At the PET-OMat-S (machine-learned potential) level, tetragonal NbAg3Zn2 [P4/mmm, no. 123] (remark: without LO-TO splitting) shows a highest-frequency Γ mode without LO–TO splitting of 181 1/cm. At the r2SCAN+rVV10 level, cubic CSe2 [Pa-3, no. 205] (remark: without LO-TO splitting) shows a highest-frequency Γ mode without LO–TO splitting of 1311 1/cm. According to DFT-HSE06, MgSc2Fe [P4/mmm] (remark: without LO-TO splitting) has a highest-frequency Γ mode without LO–TO splitting of 295 1/cm. According to GFN1-xTB (tight binding), orthorhombic Ti3VC3 [Cmcm, no. 63] (remark: without LO-TO splitting) has a highest-frequency Γ mode without LO–TO splitting of 601 1/cm. According to r2SCAN+D3(BJ), C14H22Cl2Cu2N4O2 [P-1] (at 4 GPa) (remark: without LO-TO splitting) has a highest-frequency Γ mode without LO–TO splitting of 3301 1/cm. At the DFT-PBEsol level, tetragonal BaCdBiCl [P4/nmm, no. 129] (remark: without LO-TO splitting) shows a highest-frequency Γ mode without LO–TO splitting of 198 1/cm. At the r2SCAN+D3(BJ) level, triclinic C18H10F2N2O4 [P-1, no. 2] (at 3 GPa) (remark: without LO-TO splitting) shows a highest-frequency Γ mode without LO–TO splitting of 3300 1/cm. According to DFT-PBEsol, tetragonal FeNi4Zn3 [P4/mmm, no. 123] (remark: without LO-TO splitting) has a highest-frequency Γ mode without LO–TO splitting of 287 1/cm. At the MACE-MPA-0 (machine-learned potential) level, trigonal ScHf3C2Se2 [P3m1, no. 156] (remark: without LO-TO splitting) shows a highest-frequency Γ mode without LO–TO splitting of 436 1/cm. At the DFT-PBEsol level, hexagonal FeCo4Ni [P6/mmm, no. 191] (remark: without LO-TO splitting) shows a highest-frequency Γ mode without LO–TO splitting of 312 1/cm. According to optPBE-vdW, tetragonal LaVS4 [I4_1/a, no. 88] (remark: without LO-TO splitting) has a highest-frequency Γ mode without LO–TO splitting of 455 1/cm. At the MACE-MPA-0 (machine-learned potential) level, triclinic TiSnSe4O12 [P-1, no. 2] (remark: without LO-TO splitting) shows a highest-frequency Γ mode without LO–TO splitting of 816 1/cm. According to SevenNet-0 (machine-learned potential), CrNi3Al2 [Cmmm] (remark: without LO-TO splitting) has a highest-frequency Γ mode without LO–TO splitting of 342 1/cm. At the PET-OMat-S (machine-learned potential) level, tetragonal Ti2Ir3CuSi4 [P-4m2, no. 115] (remark: without LO-TO splitting) shows a highest-frequency Γ mode without LO–TO splitting of 444 1/cm. According to PET-OMat-S (machine-learned potential), tetragonal CeCoAs2 [P4/nmm, no. 129] (remark: without LO-TO splitting) has a highest-frequency Γ mode without LO–TO splitting of 256 1/cm. At the DFT-PBEsol level, tetragonal PbTa2O6 [P4/mmm, no. 123] (remark: without LO-TO splitting) shows a highest-frequency Γ mode without LO–TO splitting of 881 1/cm. According to PET-OMAD-S (machine-learned potential), cubic Pb3HgS4 [P-43m, no. 215] (remark: without LO-TO splitting) has a highest-frequency Γ mode without LO–TO splitting of 258 1/cm. At the r2SCAN+D3(BJ) level, monoclinic C10H10Cl4N2Pt [C2/m, no. 12] (at 1.5 GPa) (remark: without LO-TO splitting) shows a highest-frequency Γ mode without LO–TO splitting of 3259 1/cm. At the SevenNet-0 (machine-learned potential) level, hexagonal CrAl5 [P-62m, no. 189] (remark: without LO-TO splitting) shows a highest-frequency Γ mode without LO–TO splitting of 321 1/cm. At the PET-MAD-S 1.6 (machine-learned potential) level, trigonal PbGe2SSe2 [P3m1, no. 156] (remark: without LO-TO splitting) shows a highest-frequency Γ mode without LO–TO splitting of 249 1/cm. According to PET-OMat-S (machine-learned potential), cubic AgTlVF6 [F-43m, no. 216] (remark: without LO-TO splitting) has a highest-frequency Γ mode without LO–TO splitting of 539 1/cm. According to DFT-PBEsol, cubic Cr7Ge [Pm-3, no. 200] (remark: without LO-TO splitting) has a highest-frequency Γ mode without LO–TO splitting of 325 1/cm. At the PET-OMat-S (machine-learned potential) level, Ba2MgHgO4 [P2/m] (remark: without LO-TO splitting) shows a highest-frequency Γ mode without LO–TO splitting of 752 1/cm. At the EAM (force field) level, orthorhombic Co6Ag2FeNi [Amm2, no. 38] (remark: without LO-TO splitting) shows a highest-frequency Γ mode without LO–TO splitting of 292 1/cm.